Q: What does rev-vdW-DF2 give for CH3OH adsorbed on the (111) surface of Rh precovered with 2.5 Me-amd per nm² (1.57 nm² cell, Me-amd: N,N'-dimethylacetamidinate)?
A: The longest C–H bond in the adsorbed species is 1.11 Å, the adsorbate C–O bond length is 1.43 Å and the adsorbate O–H bond length is 0.99 Å.